We ran vdW-DF-C09 on tungsten replacing zirconium in ordered Zr<sub>0.5</sub>Ti<sub>0.5</sub>H<sub>2</sub> (No. 12) (on 1 of 4 sublattice sites) (remark: doubtful: it includes the strain energy of another functional's geometry) and found that its substitution energy is 2.5 eV.

When indium replacing silver in Al<sub>3</sub>CuAg (No. 156) (on 1 of 6 sublattice sites) is calculated with WC (remark: doubtful: it includes the strain energy of another functional's geometry), the substitution energy is 1.4 eV.

When chlorine replacing oxygen (next to 2 Ge and 1 Si) in ordered Ge<sub>0.5</sub>Si<sub>0.5</sub>O<sub>2</sub> (No. 65) (on 1 of 16 sublattice sites) is calculated with SevenNet-l3i5 (machine-learned potential), the substitution energy is 5.1 eV.

We ran DFT (PBEsol) on chlorine replacing selenium in a sheet of ordered InSe<sub>0.5</sub>S<sub>0.5</sub> (on 1 of 9 sublattice sites) (remark: doubtful: it includes the strain energy of another functional's geometry) and found that its substitution energy is 0.4 eV.

When ruthenium at a substitutional site in osmium (Os) (No. 194) (on 1 of 36 sublattice sites) is calculated with MACE-MPA-0 (machine-learned potential), the substitution energy is 0.0 eV.

We ran DFT-LDA on sulfur replacing carbon in Mo<sub>3</sub>CP<sub>2</sub> (No. 155) (on 1 of 4 sublattice sites) (remark: doubtful: it includes the strain energy of another functional's geometry) and found that its substitution energy is -1.8 eV.

When Sb substituting for Si in H2ZnSiO4 (Pm) (1 in 4) is calculated with PET-OMat-S (machine-learned potential), the substitution energy is 4.5 eV.

When In substituting for Cd in CdZnSe2 (R3m) (1 in 7) is calculated with r2SCAN meta-GGA (remark: doubtful: it includes the strain energy of another functional's geometry), the substitution energy is 1.1 eV.

When antimony replacing zirconium in SnTiZr<sub>2</sub>N<sub>4</sub>Cl<sub>4</sub> (No. 42) (on 1 of 6 sublattice sites) is calculated with PET-OMat-S (machine-learned potential) (remark: doubtful: it includes the strain energy of another functional's geometry), the substitution energy is 5.8 eV.

We ran DFT-LDA on germanium replacing silicon in ZnSiPAs (No. 9) (on 1 of 8 sublattice sites) and found that its substitution energy is 0.3 eV.

We ran DFT (PBEsol) on F substituting for C in Hf2CH (R-3m) (1 in 7) and found that its substitution energy is -0.3 eV.

When aluminum replacing germanium (site 3 of 7) in ordered Ge<sub>0.875</sub>Si<sub>0.125</sub> (No. 160) (on 1 of 28 sublattice sites) is calculated with DFT (PBEsol) (remark: doubtful), the substitution energy is 0.4 eV.

When germanium replacing indium (site 3 of 3) in InHgPt (No. 156) (on 1 of 12 sublattice sites) is calculated with r2SCAN meta-GGA (remark: doubtful: it includes the strain energy of another functional's geometry), the substitution energy is 0.6 eV.

When Ga substituting for Ge in thortveitite-type In2Ge2O7 (C2/m) (1 in 6) is calculated with DFT (PBE) (remark: doubtful: it includes the strain energy of another functional's geometry), the substitution energy is 1.6 eV.

We ran DFT (PBE) on zirconium replacing titanium in Ti<sub>2</sub>CN (No. 166) (on 1 of 14 sublattice sites) and found that its substitution energy is 0.4 eV.

We ran DFT (PBE) on indium replacing tin in rock-salt tin(II) selenide (on 1 of 16 sublattice sites) and found that its substitution energy is 0.1 eV.

When tungsten replacing tantalum in scandium orthotantalate (ScTaO<sub>4</sub>) (No. 65) (1-in-4 doping, with -3% equibiaxial strain parallel to (100), a {110} plane of the underlying tetragonal lattice) is calculated with DFT (PBEsol) (remark: doubtful), the substitution energy is 3.1 eV.

When As substituting for Te (site 2 of 6) in HfZrSeTe3 (P3m1) (1 in 18) is calculated with optB88-vdW (remark: doubtful: it includes the strain energy of another functional's geometry), the substitution energy is 0.7 eV.

When antimony replacing sulfur (next to 3 W) in WTaS<sub>4</sub> (No. 187) (on 1 of 16 sublattice sites) is calculated with PBE+D3(BJ), the substitution energy is 2.6 eV.

When bismuth at a substitutional site in trigonal tellurium (No. 152) (on 1 of 27 sublattice sites) is calculated with r2SCAN meta-GGA (remark: doubtful: it includes the strain energy of another functional's geometry), the substitution energy is -0.1 eV.

We ran DFT-LDA on gallium replacing cadmium (site 1 of 3) in ZnCdSSe (No. 156) (on 1 of 9 sublattice sites) and found that its substitution energy is 0.9 eV.

When aluminum replacing zinc (site 1 of 2) in ZnMg<sub>2</sub>O<sub>3</sub> (No. 156) (on 1 of 6 sublattice sites) is calculated with revPBE (remark: doubtful: it includes the strain energy of another functional's geometry), the substitution energy is -2.0 eV.

When antimony replacing arsenic (site 1 of 5) in Al<sub>4</sub>Ga<sub>2</sub>PAs<sub>5</sub> (No. 8) (on 1 of 15 sublattice sites) is calculated with PBE+D3(BJ) (remark: doubtful: it includes the strain energy of another functional's geometry), the substitution energy is 0.9 eV.

We ran DFT (PBEsol) on strontium replacing barium in cubic perovskite barium metastannate (on 1 of 7 sublattice sites) and found that its substitution energy is 0.0 eV.